DFT results

## aqueous conversion of [VO2Cl(H2O)3] (distorted octahedral, singlet) to [VOCl(OH)2] (tetrahedral, singlet), balanced with H2O(l)
r²SCAN-D4/SMD//B3LYP-D4 with no outer waters results
remark: not checked against measurements
standard Gibbs free energy change at 25 °C: -25.8 kJ mol⁻¹

## an adlayer of C6H6 on Ru(0001), 1.59 nm² cell
optB88-vdW//rev-vdW-DF2 results
remark: not checked against measurements
average chemisorption or physisorption energy per adsorbate at 0.6 per nm², negative if bound: -2.22 eV
average chemisorption or physisorption energy per adsorbate at 1.3 per nm², negative if bound: -2.10 eV
average chemisorption or physisorption energy per adsorbate at 1.9 per nm², negative if bound: -2.02 eV
average chemisorption or physisorption energy per adsorbate at 2.5 per nm², negative if bound: -1.88 eV

## gas-phase dissociation Si(tBu)F3 → SiF3 + tBu
PBE0-D3(BJ)//ωB97X-D3(BJ) results
remark: not checked against measurements
bond dissociation energy (BDE) at 0 K: 3.69 eV

## CH2C(O)CHC(CH2)O* → CH2C(O)CHCO* + CH2* on Ni(111)
harmonic transition-state theory on r²SCAN+rVV10//rev-vdW-DF2 results
remark: the same calculation in rev-vdW-DF2 missed its lab check on barriers
log10 k_fwd (s⁻¹) at 200 °C: 3.2
log10 k_fwd (s⁻¹) at 300 °C: 5.1
log10 k_fwd (s⁻¹) at 400 °C: 6.4
log10 of the reverse reaction rate per site in s⁻¹ at unit coverages and 300 °C: 7.6

## hydrolysis of the Si–N bond in the silicon nitride cluster model Si(OH)3-NH2 by water in aqueous solution, +3 explicit H2O, pure H2O, associative
LC-ωPBE-D3(BJ)/SMD//B3LYP-D4 results
remark: this method missed its lab check
Gibbs free energy of association of the separated reactants into the reactant complex at 25 °C: 11.2 kJ mol⁻¹
first transition-state Gibbs energy referenced to infinitely separated reactants (silicon–oxygen bond formation and 2 hydrogen transfers, 25 °C): 52.7 kJ mol⁻¹
G(adduct intermediate) − G(separated reactants) at 25 °C: -7.8 kJ mol⁻¹
ΔG of TS2 vs. separated reactants (Si–N cleavage, 25 °C): 10.6 kJ mol⁻¹
Gibbs free energy change from the separated reactants to the product complex at 25 °C: -38.2 kJ mol⁻¹

## polar orthorhombic (Pca21) HfO2 with Gd on 12.5% of the cation sites and compensating vacancies on 3.12% of the O sites, (111) film at -2% biaxial strain, one quasi-random Hf28Gd4O62 cell, single domain, axis 1 the long one and 3 along the polarization as counted from fluorite
LDA results
remark: not checked against measurements
piezoelectric tensor component e33: -1.27 C/m²
piezoelectric tensor component e31: -0.36 C/m²
piezoelectric tensor component e32: -1.05 C/m²
piezoelectric tensor component e15: 0.17 C/m²
piezoelectric tensor component e24: 0.73 C/m²

## W(110) (clean surface), reaction EtOH → C2H5O* + H* (by C-H scission; EtOH = ethanol), cell footprint 1.13 nm²
rev-vdW-DF2//r²SCAN+rVV10 results
remark: not checked against measurements
ΔE_rxn (separated reactants → adsorbed products, surface annealed): -1.55 eV

## *CH3O → *HCHO + *H on t-WSi2(112) (tetragonal phase, Si-terminated)
harmonic transition-state theory on r²SCAN+rVV10//rev-vdW-DF2 results
remark: the same calculation in rev-vdW-DF2 missed its lab check on barriers
log10 k_fwd (s⁻¹) at 200 °C: -5.3
log10 k_fwd (s⁻¹) at 300 °C: -2.2
log10 k_fwd (s⁻¹) at 400 °C: 0.0
log10 of the reverse reaction rate per site in s⁻¹ at unit coverages and 300 °C: 0.2

## Ge (Fd-3m) doped with 1.56 at.% substitutional Bi (6.8×10²⁰ cm⁻³), periodic neutral impurities, r2SCAN lattice of the undoped host, spin-orbit coupling neglected, conduction band minimum taken at the L point
TASK on r²SCAN geometries results
remark: not checked against measurements; the sampled k-points may miss some valleys
EF relative to the CB edge: 0.406 eV

## rutile SnO2, gallium-for-tin substitution, charge +1, spin 1, about C2v symmetry, nucleus: Sn with 6 O at 2.05 to 2.09 Å, 4.86 Å from the atom with the most spin, mean of 4 alike
HSE06 results
integrated spin magnetization in the atom's Voronoi volume: 0.000 electrons

## reduced-density amorphous InGaZnO4 (ρ = 4.75 g cm⁻³), H atom (neighbours Ga at 1.63 Å (which has 3 O), Zn at 1.74 Å (3 O); nearest O at 2.71 and 2.77 Å) at an O vacancy holding one H (charge 0; as H on metal; the missing O was bonded to 2 Ga and 1 Zn; nearest metals Zn at 1.7 Å, Ga at 1.7 Å, Ga at 2.7 Å, Ga at 3.6 Å and In at 3.8 Å)
LAK on r²SCAN geometries results
remark: a learned potential made the glass; it may ionize in a larger cell; this form is never the stable one in HSE06
s contribution to the local spin moment in the PAW sphere: 0.002 electrons

## polar orthorhombic (Pca21) ZrO2, (001) film at 0% biaxial strain, single domain, axis 1 the long one and 3 along the polarization as counted from fluorite
PBEsol results
remark: not checked against measurements
elastic constant C11: 368 GPa
elastic constant C22: 376 GPa
elastic constant C33: 364 GPa
elastic constant C23: 125 GPa
elastic constant C13: 113 GPa
elastic constant C12: 147 GPa

## gallium arsenide (GaAs) (#216), (110) cleavage with H occupying interstitial sites on the fracture plane, hydrogen sheet of 8.8 atoms per nm², i.e. 2 per primitive 1×1 cell, uncharged cell, split between atomic planes separated by 2.00 Å, each half ending in gallium and arsenic
r2SCAN results
remark: the guests' form in the crystal is probably only metastable; on a k-mesh that may miss the band edges
computed band-gap energy at an unrelaxed cleavage opening of 2.2 Å: 0.13 eV

## amorphous mixed oxide of indium, gallium and zinc in the atomic proportions 1:1:4, Ga atom (bonded to 4 O at 1.82 to 1.90 Å), defect-free quenched configuration #1
LAK on r²SCAN geometries results
remark: such values missed their lab check; a learned potential made the glass
gallium-71 quadrupolar coupling C_Q: 7.4 MHz

## Mo (#229), vacancy-mediated migration of silicon, substituting for Mo, as a complex with a vacant Mo site
r2SCAN results
remark: not checked against measurements
3D migration barrier: 1.37 eV
highest transition-state energy among the impurity hops, referenced to the ground-state impurity–vacancy complex: 0.58 eV
binding energy of the solute–vacancy pair (positive values mean binding): 0.16 eV

## gaseous SnMe3(SMe), name: (methanethiolato)trimethyltin
r²SCAN-D4//ωB97X-D3(BJ) results
remark: not checked against measurements
vertical ionization energy: 8.09 eV
IP_ad: 7.88 eV

## polar orthorhombic (Pca21) ZrO2 with Ca on 3.12% of the cation sites and compensating vacancies on 1.56% of the O sites, (001) film at +2% biaxial strain, one quasi-random Zr31CaO63 cell, single domain, axis 1 the long one and 3 along the polarization as counted from fluorite
LDA results
remark: not checked against measurements
effective thin-film piezoelectric coefficient d33,f (substrate-clamped, along the surface normal): -6.42 pm/V

## Au cluster with 3 atoms on Al(111), lowest-energy geometry found, no chemical reaction with the support
RPBE results
remark: the same calculation in r2SCAN+rVV10 missed its lab check
island binding energy per atom with respect to well-separated adatoms (> 0 if bound): 0.02 eV
detachment energy of one atom to an isolated adatom: 0.01 eV
energy per atom relative to the bulk metal: -0.44 eV
E_bind per atom, free-atom reference (positive = stable): 2.90 eV

## ordered Hf0.5Zr0.5O2 (#7), carbon interstitial defect, ordered alloy, lowest-energy configuration along the migration path
PBEsol results
remark: a rival form or path lies close; not checked against measurements
V_rel (q = -2, EF = VBM): 11.5 Å3
relaxation volume of the defect with charge -2, electron chemical potential at the CBM: 7.0 Å3

## HfO2, tetragonal, S.G. P42/nmc, 18.8% of cation sites occupied by Ti, unstressed, disorder represented by a single Hf26Ti6O64 quasirandom cell
HSE06 results
remark: the same calculation in r2SCAN+rVV10 missed its lab check; the tetragonal cell is distorted, and is tetragonal only on average; the cell is held, and may deform if free
tr(ε^S)/3 (static, relative): 29.7
smallest eigenvalue of the static εr tensor at zero strain change: 18.7
intermediate principal value of the clamped static dielectric tensor: 33.9
greatest principal value of the static relative permittivity tensor at zero strain change: 36.6

## free-standing HfO2 slab (parent phase: monoclinic P21/c, orientation: (111), cation layers: 5), uncapped, biaxial strain: +3%
r²SCAN+rVV10 results
remark: not checked against measurements; the k-mesh can miss a band edge
ionisation energy I (mean of top and bottom faces): 7.06 eV
electron affinity referenced to the mean vacuum level of the two surfaces: 2.54 eV
computed bandgap (counting any surface states): 4.5 eV

## gas-phase dissociation SiF(NHMe) → SiF + NHMe
PBE0-D3(BJ)//ωB97X-D3(BJ) results
remark: not checked against measurements
bond dissociation energy (BDE) at 0 K: 4.26 eV

## wurtzite AlN alloyed with Zn and Ti at 4.17% and 4.17% of the cation sites, respectively, unstressed, disorder represented by a single Al44Zn2Ti2N48 quasirandom cell
LDA results
basal-plane static dielectric constant at fixed strain: 8.54
low-frequency dielectric constant for E ∥ c, clamped cell: 10.35

## platinum silicide (PtSi) (#62), (102)-oriented surface, outer planes as cut: Si/Si/Pt/Si at depths of 0.0/0.1/0.3/0.4 Å, axes: 5.7 × 3.6 × 6.0 Å
optB88-vdW//rev-vdW-DF2 results
remark: not checked against measurements
surface energy σ (at mid-range chemical potentials): 1.8 J/m^2

## gas-phase reaction SiCl3(CH2CH2CH3) + Si(OH)3(Si(OH)3) → Si(OH)3(SiCl2(CH2CH2CH3)) + SiCl(OH)3, second reactant: a molecular model of an oxygen vacancy, which is an Si-Si bond; surface modeled: silica
PBE0-D3(BJ)//ωB97X-D3(BJ) results
remark: not checked against measurements
enthalpy change from reactants to products at 298 K: -17.8 kJ mol⁻¹

## rock-salt MgO with 1 Be for Mg in 16 formula units, (111) film at 0% biaxial strain, space group R3m, pseudocubic axes a ≤ b ≤ c
LDA results
remark: the same calculation in r2SCAN+rVV10 missed its lab check; r2SCAN+rVV10 missed a lab check of how strain shifts anatase's soft mode
frequency of the soft mode polarized along a: 392 1/cm
soft-mode frequency (E ∥ b): 392 1/cm
frequency of the soft mode polarized along c: 392 1/cm
proportion of the ionic dielectric response along a arising from the soft phonon: 0.13
b-axis soft-mode contribution normalized to the b-axis ionic dielectric constant: 0.12
soft-mode share of the c-axis lattice permittivity: 0.13

## aqueous-phase Si–Br bond breaking induced by the HF2⁻ ion in SiH(SiH3)2–Br (model cluster for halogen-etched silicon), associative pathway, 3 additional explicit waters, etchant concentration 1 mol/L
PBE0-D3(BJ)/SMD//B3LYP-D4 results
remark: this method missed its lab check
Gibbs free energy barrier at 25 °C (largest rise from the reactants or any preceding minimum): 65.4 kJ mol⁻¹
log10 of the reaction rate per bond in 1/s from the Eyring equation at 25 °C with 1 M etchant: 1.3

## rock-salt MgO, fluorine-for-oxygen substitution, Δμi = 0 for all elements, relative to the elemental phases
HSE06 results
remark: not checked against measurements
defect formation enthalpy with the Fermi energy at midgap: -0.23 eV
favored charge state for the Fermi level at the gap center: 1 e
charge-state +1 formation energy (EF at the VB maximum): -3.50 eV

## Ru replacing Ti at the (011) twin boundary of C54-type TiSi2, solute loading 3.53 atoms nm⁻², a the shortest axis, c the longest
PBEsol + Landauer transport results
remark: the same calculation in r2SCAN missed its lab check on pure metals' clean boundaries; the solute hardly binds there; the solute's site lies off the boundary plane; may not be converged
added area-specific resistance vs. the undoped boundary: 1.96 fΩ m²
specific resistance: 2.74 fΩ m²
average electron reflection coefficient: 62.6 %
specific Landauer conductance (per unit area): 0.2282 ×10¹⁵ S/m²

## protonolysis reaction MoF6 + CH3CH(CH3)OH → Mo(CH3CH(CH3)O)F5 + HF in the gas phase
ωB97M-V//ωB97X-D3(BJ) results
Eckart tunneling correction factor for the highest transition state at 100 °C: 1.1
Eckart tunneling correction factor for the highest transition state at 200 °C: 1.1
Eckart tunneling correction factor for the highest transition state at 300 °C: 1.1
Eckart tunneling correction factor for the highest transition state at 400 °C: 1

## CHCHCHCHCH_ad → CHCHCCHCH_ad + H_ad on δ-Ni2Si (100) (Ni-terminated, axes b < a < c)
RPBE//rev-vdW-DF2 results
activation barrier relative to the adsorbed reactant: 0.83 eV

## amorphous In-Ga oxide (In:Ga = 3:1), O atom (bonded to 2 In and 2 Ga; to 1 In and 2 Ga without the defect; 3.50 Å from the defect) at an O vacancy (charge +2; the missing O was bonded to 1 In and 2 Ga; nearest metals Ga at 2.0 Å, Ga at 2.1 Å, In at 2.2 Å, Ga at 3.2 Å and In at 3.2 Å)
r2SCAN results
remark: such values missed their lab check; a learned potential made the glass
¹⁷O quadrupole coupling constant (C_Q): -2.74 MHz
EFG tensor asymmetry: 0.35